DFT results

Q: What does r²SCAN give for Rb<sub>2</sub>PdOSe [Imm2]?
A: The computed VBM–CBM gap is 1.2 eV.

Task: estimate the GW (G0W0@HSE06) result for GaNbF<sub>6</sub> [Fm-3m].
Answer: computed VBM–CBM gap 8.0 eV

Q: What does r2SCAN+SOC give for BaPt<sub>2</sub>As [I-42d] (ε_[110] = -3%, uniaxial)?
A: The computed VBM–CBM gap is 0.0 eV.

Task: estimate the LAK result for HfIn<sub>5</sub> [Cmmm].
Answer: computed VBM–CBM gap 0.0 eV

Task: estimate the BEEF-vdW result for Ti<sub>2</sub>Si [P4/nmm].
Answer: computed VBM–CBM gap 0.0 eV

Q: What does DD-r2SCANH give for BaSbAsO<sub>6</sub> [P312] (at 16 gigapascals)?
A: The computed VBM–CBM gap is 7.2 eV.

Q: What does HSE give for Al<sub>5</sub>Bi<sub>2</sub>As<sub>2</sub>Sb [R3m]?
A: The computed VBM–CBM gap is 0.6 eV.

In the lab, unstrained MgSiO3 (enstatite, Pbca) shows a band gap of 8.8 eV (300 K, normal-incidence specular reflectance).
Q: What does DD-RSH-CAM give for MgSiO<sub>3</sub> (magnesium metasilicate) [C2/m] (+1.6% equibiaxial strain in (001))?
A: The computed VBM–CBM gap is 8.7 eV.

Q: What does r²SCAN give for AlB5P5As [Pm] (remark: doubtful: the gap is so narrow that the bands may be crossed or inverted)?
A: The computed VBM–CBM gap is 0.1 eV.

Q: What does HSE give for CaLiSn [I4/mmm]?
A: The computed VBM–CBM gap is 0.0 eV.

Task: estimate the r²SCAN result for MoSiGe [P3212] (remark: doubtful: the gap is so narrow that the bands may be crossed or inverted).
Answer: computed VBM–CBM gap 0.1 eV

Q: What does HISS give for Hf<sub>8</sub>Rh<sub>2</sub>AgAu [I4/mmm] (-3% equibiaxial strain in (110))?
A: The computed VBM–CBM gap is 0.0 eV.

Q: What does HSE give for Rb<sub>2</sub>NaLiZn<sub>2</sub>O<sub>4</sub> [Cm]?
A: The computed VBM–CBM gap is 3.3 eV.

Measurements on unstrained BN (phase not stated) find a band gap of 6.0 eV.
Task: estimate the HSE result for w-BN [P63mc] (+1.12% shear strain between [1-100] and [11-20]).
Answer: computed VBM–CBM gap 6.5 eV

Q: What does DD-PBE0+SOC give for Be<sub>2</sub>CdZn<sub>3</sub>Te<sub>6</sub> [P3m1] (+4.5% shear deformation between [1-100] and [11-20])?
A: The computed VBM–CBM gap is 1.8 eV.

Q: What does AM05 give for InNi<sub>2</sub>Sn [P4/mmm]?
A: The computed VBM–CBM gap is 0.0 eV.